DFT results

We ran GGA-PBEsol on PtTe₅(100) (No. 65) (4.1 Å film) (remark: doubtful) and found that its work function is 4.72 eV.

When ordered In₀.₂Ga₀.₈As₀.₆Sb₀.₄ (No. 160) is calculated with r²SCAN, the volume is 26.3 Å³ per atom.

We ran GGA-PBEsol on Zn substituting for Al in Pd2Au2Al (I4/mmm) (1 in 5) and found that its density of states within about 0.4 eV of the Fermi level is 0.291 states/eV per atom.

We ran AM05 on a neutral selenium monovacancy (V_Se) (site 4 of 4) in Pb₇SSe₄Te₂ (No. 107) (28-atom cell) and found that its net spin moment of the cell is 0.000 μB and its largest spin moment on one atom is 0.000 μB.

When sodium substituting for indium (Na_In) in indium monotelluride-II (1 in 16) is calculated with GGA-PBEsol, the substitution energy is -0.98 eV.

We ran GGA-PBEsol on a neutral aluminum-on-phosphorus antisite (Al_P) in AlGa₄N₄P (No. 44) (50-atom cell, from the pure elements) and found that its formation energy is 1.75 eV.

When Sn₂Li₆SiF₁₈ (No. 143) is calculated with GGA-PBEsol, the formation energy is -2.88 eV per atom.

We ran GGA-PBEsol on YLa₂O₃(112̄0) (No. 164) (10.5 Å film) and found that its work function is 2.84 eV.

When a neutral nickel monovacancy (V_Ni) in Cu₂NiRh (No. 166) (36-atom cell, from the pure elements) is calculated with GGA-PBEsol, the formation energy is 1.75 eV.

We ran GGA-PBEsol on AlRuZr(101̄0) (No. 189) (14.7 Å film) and found that its work function is 4.00 eV.

We ran N12 on a neutral B vacancy (site 4 of 6) in FeCoNiB3 (Cm) (36-atom cell) (remark: doubtful) and found that its net spin moment of the cell is 4.46 μB.

When Ag₂Sr₂Ge(010) (No. 15) (11.9 Å film) is calculated with r²SCAN, the work function is 2.98 eV.

We ran r2SCAN+SOC on indium substituting for lead (In_Pb) (site 1 of 2) in Pb₂IrNaO₆ (No. 146) (1 in 6) and found that its substitution energy is -1.55 eV.

We ran HISS+SOC on a (001) film of LiInF3 (about 13 Å thick (on the ordered crystal's own axes), with Al for the outermost In) (remark: doubtful: this k-mesh is coarse for a metal) and found that its work function is 4.70 eV.

When RhTa (No. 51) is calculated with HSE06, the density of states within about 0.4 eV of the Fermi level is 0.644 states/eV per atom.

When indium substituting for manganese (In_Mn) in Heusler SnCo₂Mn (1 in 8) is calculated with BEEF-vdW (remark: doubtful: it includes the strain energy of another functional's geometry), the substitution energy is 1.31 eV.